Simulation summary

We ran r2SCAN ΔSCF on Ag on Al's site in alpha-Al2O3 [R-3c] (charge -2, atom: Al with 6 O at 1.87 to 1.95 Å, 3.0 Å from the defect) (remark: such values missed their lab check, which had only other elements) and found that its ΔE_B(Al 2p) relative to the perfect crystal is -1.20 eV, its initial-state term of ΔE_B(Al 2p) (defective minus perfect crystal) is -1.20 eV and its core-hole screening component of the aluminum 2p XPS chemical shift vs. the defect-free crystal is 0.00 eV.